First-principles data

According to r²SCAN+rVV10, hexagonal Sn₃Y₁₀Sb₃ (P-62m) has an elongation of the Wulff shape of 1, a degree of flatness of the equilibrium particle shape of 1.132, a percentage of total facet area from the dominant form in the equilibrium morphology of 38 %, a Wulff-averaged surface energy of 1.24 J/m^2, an E_f of a 5 nm nanoparticle of -0.739 eV per atom and a Wulff crystal sphericity of 0.96.
According to r²SCAN+U, monoclinic CrFe₃Ca₄O₁₀ (P2₁/c) has an elongation of the Wulff shape of 1.143, a degree of flatness of the equilibrium particle shape of 1.02, a percentage of total facet area from the dominant form in the equilibrium morphology of 23 %, a Wulff-averaged surface energy of 1.35 J/m^2 and an E_f of a 5 nm nanoparticle of -2.408 eV per atom.
At the r²SCAN level, Sc2Zr3C4 (C2/m) shows an elongation of the Wulff shape of 1.01, a degree of flatness of the equilibrium particle shape of 1.17, a percentage of total facet area from the dominant form in the equilibrium morphology of 60 %, a Wulff-averaged surface energy of 1.537 J/m^2, an E_f of a 5 nm nanoparticle of -0.644 eV per atom and a Wulff crystal sphericity of 0.84.
At the r²SCAN level, D019 PtCo₃ (P6₃/mmc) shows an elongation of the Wulff shape of 1.023, a degree of flatness of the equilibrium particle shape of 1, a percentage of total facet area from the dominant form in the equilibrium morphology of 40 %, a Wulff-averaged surface energy of 2.23 J/m^2, an E_f of a 5 nm nanoparticle of 0.093 eV per atom and a Wulff crystal sphericity of 0.95.
According to r²SCAN+rVV10, BiScSe3 (P21/m) has an elongation of the Wulff shape of 1.23, a degree of flatness of the equilibrium particle shape of 1.211, a percentage of total facet area from the dominant form in the equilibrium morphology of 29 %, a Wulff-averaged surface energy of 0.48 J/m^2, an E_f of a 5 nm nanoparticle of -1.063 eV per atom and a Wulff crystal sphericity of 0.89.
According to r²SCAN, tetragonal Cu₆ZrSi₂ (P4/mmm) has an elongation of the Wulff shape of 1, a degree of flatness of the equilibrium particle shape of 1.06, a percentage of total facet area from the dominant form in the equilibrium morphology of 35 %, a Wulff-averaged surface energy of 1.573 J/m^2, an E_f of a 5 nm nanoparticle of -0.095 eV per atom and a Wulff crystal sphericity of 0.95.
At the r²SCAN level, tetragonal ThCeCN (P4/mmm) shows an elongation of the Wulff shape of 1.12, a degree of flatness of the equilibrium particle shape of 1, a percentage of total facet area from the dominant form in the equilibrium morphology of 69 %, a Wulff-averaged surface energy of 0.85 J/m^2, an E_f of a 5 nm nanoparticle of -0.889 eV per atom and a Wulff crystal sphericity of 0.80.
According to r²SCAN+rVV10, KPt2In2 (I4/mmm) has an elongation of the Wulff shape of 1, a degree of flatness of the equilibrium particle shape of 1.04, a percentage of total facet area from the dominant form in the equilibrium morphology of 37 %, a Wulff-averaged surface energy of 0.85 J/m^2, an E_f of a 5 nm nanoparticle of -0.269 eV per atom and a Wulff crystal sphericity of 0.96.
According to r²SCAN, rhombohedral Ir₃Co₂ (R-3m) has an elongation of the Wulff shape of 1, a degree of flatness of the equilibrium particle shape of 1.31, a percentage of total facet area from the dominant form in the equilibrium morphology of 44 %, a Wulff-averaged surface energy of 2.234 J/m^2, an E_f of a 5 nm nanoparticle of 0.283 eV per atom and a Wulff crystal sphericity of 0.90.
At the r²SCAN+rVV10 level, tetragonal PdSe (P4₂/m) (remark: with most of the surface rearranged) shows an elongation of the Wulff shape of 1.04, a degree of flatness of the equilibrium particle shape of 1, a percentage of total facet area from the dominant form in the equilibrium morphology of 23 %, a Wulff-averaged surface energy of 0.97 J/m^2, an E_f of a 5 nm nanoparticle of -0.231 eV per atom and a Wulff crystal sphericity of 0.98.
According to r²SCAN+D4, tetragonal Hf₃Te₂ (I4/mmm) has an elongation of the Wulff shape of 1, a degree of flatness of the equilibrium particle shape of 6.11, a percentage of total facet area from the dominant form in the equilibrium morphology of 74 %, a Wulff-averaged surface energy of 0.39 J/m^2, an E_f of a 5 nm nanoparticle of -0.575 eV per atom and a Wulff crystal sphericity of 0.57.
At the r²SCAN+rVV10 level, Cu3AsTe4 (I-42m) shows an elongation of the Wulff shape of 1.02, a degree of flatness of the equilibrium particle shape of 1, a percentage of total facet area from the dominant form in the equilibrium morphology of 45 %, a Wulff-averaged surface energy of 0.45 J/m^2, an E_f of a 5 nm nanoparticle of 0.051 eV per atom and a Wulff crystal sphericity of 0.95.
At the r²SCAN+rVV10 level, CrB-type NbB shows an elongation of the Wulff shape of 1.03, a degree of flatness of the equilibrium particle shape of 1.05, a percentage of total facet area from the dominant form in the equilibrium morphology of 35 %, a Wulff-averaged surface energy of 3.642 J/m^2, an E_f of a 5 nm nanoparticle of -0.540 eV per atom and a Wulff crystal sphericity of 0.95.
At the r²SCAN level, tetragonal Ni₄Fe₅ (I4/mmm) shows an elongation of the Wulff shape of 1.04, a degree of flatness of the equilibrium particle shape of 1, a percentage of total facet area from the dominant form in the equilibrium morphology of 45 %, a Wulff-averaged surface energy of 2.36 J/m^2, an E_f of a 5 nm nanoparticle of 0.157 eV per atom and a Wulff crystal sphericity of 0.96.
At the r²SCAN level, orthorhombic Pd₃MnGe₂ (Pnma) shows an elongation of the Wulff shape of 1.06, a degree of flatness of the equilibrium particle shape of 1.2, a percentage of total facet area from the dominant form in the equilibrium morphology of 32.4 %, a Wulff-averaged surface energy of 1.17 J/m^2, an E_f of a 5 nm nanoparticle of -0.327 eV per atom and a Wulff crystal sphericity of 0.94.
At the r²SCAN+rVV10 level, orthorhombic antiperovskite Ca₃SiO (Pnma) shows an elongation of the Wulff shape of 1.02, a degree of flatness of the equilibrium particle shape of 1, a percentage of total facet area from the dominant form in the equilibrium morphology of 63 %, a Wulff-averaged surface energy of 0.98 J/m^2, an E_f of a 5 nm nanoparticle of -1.508 eV per atom and a Wulff crystal sphericity of 0.907.
At the r²SCAN level, AlB2-type ZrB₂ shows an elongation of the Wulff shape of 1, a degree of flatness of the equilibrium particle shape of 1, a Wulff-averaged surface energy of 3.076 J/m^2, an E_f of a 5 nm nanoparticle of -0.811 eV per atom and a Wulff crystal sphericity of 0.94.
According to r²SCAN+rVV10, tetragonal Sc₄SbTe₃ (I4/mmm) has an elongation of the Wulff shape of 1, a degree of flatness of the equilibrium particle shape of 1.09, a Wulff-averaged surface energy of 0.612 J/m^2, an E_f of a 5 nm nanoparticle of -1.135 eV per atom and a Wulff crystal sphericity of 0.83.
At the r²SCAN level, trigonal Zr₂C (P-3m1) shows an elongation of the Wulff shape of 1, a degree of flatness of the equilibrium particle shape of 1.392, a percentage of total facet area from the dominant form in the equilibrium morphology of 49 %, a Wulff-averaged surface energy of 1.73 J/m^2, an E_f of a 5 nm nanoparticle of -0.443 eV per atom and a Wulff crystal sphericity of 0.89.
According to r²SCAN, cubic SnCu₄Mn (F-43m) has an elongation of the Wulff shape of 1, a degree of flatness of the equilibrium particle shape of 1, a Wulff-averaged surface energy of 1.421 J/m^2, an E_f of a 5 nm nanoparticle of 0.112 eV per atom and a Wulff crystal sphericity of 0.98.
According to r²SCAN+rVV10, tetragonal GaHf₂ (I4/mcm) has an elongation of the Wulff shape of 1, a degree of flatness of the equilibrium particle shape of 1.05, a Wulff-averaged surface energy of 2.23 J/m^2, an E_f of a 5 nm nanoparticle of -0.146 eV per atom, a Wulff crystal sphericity of 0.97 and a relative area of the {001} form in the equilibrium morphology of 2.1 %.
At the r²SCAN level, gaspéite (NiCO₃) shows an elongation of the Wulff shape of 1, a degree of flatness of the equilibrium particle shape of 1.53, a percentage of total facet area from the dominant form in the equilibrium morphology of 98 %, a Wulff-averaged surface energy of 0.65 J/m^2, an E_f of a 5 nm nanoparticle of -1.353 eV per atom and a Wulff crystal sphericity of 0.78.
According to r²SCAN, orthorhombic Ir₃TaMg₂ (Cmmm) has an elongation of the Wulff shape of 1.03, a degree of flatness of the equilibrium particle shape of 1.06, a Wulff-averaged surface energy of 2.199 J/m^2, an E_f of a 5 nm nanoparticle of -0.383 eV per atom and a Wulff crystal sphericity of 0.94.
According to r²SCAN+rVV10, orthorhombic ZnSr₂S₃ (Pnma) has an elongation of the Wulff shape of 1.04, a degree of flatness of the equilibrium particle shape of 1.04, a percentage of total facet area from the dominant form in the equilibrium morphology of 28 %, a Wulff-averaged surface energy of 0.71 J/m^2, an E_f of a 5 nm nanoparticle of -1.823 eV per atom and a Wulff crystal sphericity of 0.924.
At the r²SCAN level, triclinic W₂CuLaO₈ (P-1) shows an elongation of the Wulff shape of 1.158, a degree of flatness of the equilibrium particle shape of 1.02, a percentage of total facet area from the dominant form in the equilibrium morphology of 28 %, a Wulff-averaged surface energy of 0.54 J/m^2, an E_f of a 5 nm nanoparticle of -2.405 eV per atom and a Wulff crystal sphericity of 0.87.
According to r²SCAN, MnPd4 (Cmmm) has an elongation of the Wulff shape of 1, a degree of flatness of the equilibrium particle shape of 1.06, a Wulff-averaged surface energy of 1.588 J/m^2, an E_f of a 5 nm nanoparticle of -0.115 eV per atom and a Wulff crystal sphericity of 0.93.
According to r²SCAN, C49 HfSi₂ (Cmcm) has an elongation of the Wulff shape of 1.02, a degree of flatness of the equilibrium particle shape of 1.19, a percentage of total facet area from the dominant form in the equilibrium morphology of 30.6 %, a Wulff-averaged surface energy of 1.58 J/m^2, an E_f of a 5 nm nanoparticle of -0.359 eV per atom and a Wulff crystal sphericity of 0.94.
According to r²SCAN, RbC4O3N2H4Br (P21/c) has an elongation of the Wulff shape of 1.159, a degree of flatness of the equilibrium particle shape of 1.67, a percentage of total facet area from the dominant form in the equilibrium morphology of 27 %, a Wulff-averaged surface energy of 0.14 J/m^2, an E_f of a 5 nm nanoparticle of -0.752 eV per atom and a Wulff crystal sphericity of 0.86.
At the vdW-DF3-opt2 level, tetragonal RhCsP (P4/nmm) shows an elongation of the Wulff shape of 1, a degree of flatness of the equilibrium particle shape of 3.75, a percentage of total facet area from the dominant form in the equilibrium morphology of 61 %, a Wulff-averaged surface energy of 0.27 J/m^2 and an E_f of a 5 nm nanoparticle of -0.563 eV per atom.
At the r²SCAN+rVV10 level, HfNiAl (P-62m) shows an elongation of the Wulff shape of 1, a degree of flatness of the equilibrium particle shape of 1.06, a percentage of total facet area from the dominant form in the equilibrium morphology of 44.5 %, a Wulff-averaged surface energy of 2.43 J/m^2, an E_f of a 5 nm nanoparticle of -0.383 eV per atom and a Wulff crystal sphericity of 0.97.
At the r²SCAN+rVV10 level, tetragonal Th₅PSe₄ (I4/mmm) shows an elongation of the Wulff shape of 1, a degree of flatness of the equilibrium particle shape of 1.05, a Wulff-averaged surface energy of 0.88 J/m^2, an E_f of a 5 nm nanoparticle of -1.541 eV per atom and a relative area of the {001} form in the equilibrium morphology of 34.3 %.
According to r²SCAN+rVV10, monoclinic GaHgCuTe₃ (Cm) has an elongation of the Wulff shape of 1.11, a degree of flatness of the equilibrium particle shape of 1.02, a percentage of total facet area from the dominant form in the equilibrium morphology of 25 %, a Wulff-averaged surface energy of 0.415 J/m^2, an E_f of a 5 nm nanoparticle of -0.158 eV per atom and a Wulff crystal sphericity of 0.92.